Computed values

Cu3Mo4Pt (Fmm2, no. 42), at the lattice parameters of Mo4Ir3Pt by r2SCAN meta-GGA -> density of states within about 0.2 eV of the Fermi level 0.658 states/eV per atom
Cu3Ni (I4/mmm, no. 139) by DFT (PBEsol) -> resistivity times mean free path, ρλ (in the basal plane) 8.545 10⁻¹⁶ Ω m², resistivity times mean free path, ρλ (along c) 7.298 10⁻¹⁶ Ω m²
CoMoCu (P4/nmm) by PET-OMat-S (machine-learned potential) -> elastic constant C44 52.75 GPa, Poisson's ratio (Hill average) 0.409
half-Heusler HfPtGe (F-43m), at 10 GPa by SCAN -> volume 17.8 Å³ per atom
CuPt2W (Cmmm, no. 65) by SevenNet-l3i5 (machine-learned potential) (remark: doubtful: it relaxed to a cell whose proportions differ from the given one's by over 8%) -> volume 14.8 Å³ per atom
NaAu2AlF6 (R-3) by MS-B86bl -> calculated band gap 0.93 eV
GeTi7 (Pm-3, no. 200) by MACE-MPA-0 (machine-learned potential) -> bulk modulus 112 GPa
In2S (Cmcm) by r²SCAN+SOC -> energy of formation -0.42 eV per atom
Mo2N3Ta (Amm2, no. 38) by DFT (PBEsol) -> density of states within about 0.2 eV of the Fermi level 0.491 states/eV per atom, shear modulus (Hill average) 200.4 GPa, Young's modulus (Hill average) 509.0 GPa, Drude plasma energy (mean over directions) 5.312 eV, resistivity times mean free path, ρλ (mean over directions) 8.695 10⁻¹⁶ Ω m², Poisson's ratio (Hill average) 0.270
LaAu4In (F-43m) by HSE06 hybrid DFT -> longitudinal speed of sound in a polycrystal 3.258 km/s, transverse speed of sound in a polycrystal 1.466 km/s, elastic Debye temperature 177.8 K
TiTaCN (R-3m) by AM05 -> density of states within about 0.2 eV of the Fermi level 0.340 states/eV per atom
Mo3S2SeTe3 (Cm, no. 8), under 2 GPa by PET-OMAD-S+D3(BJ) (machine-learned potential) -> volume 19.3 Å³ per atom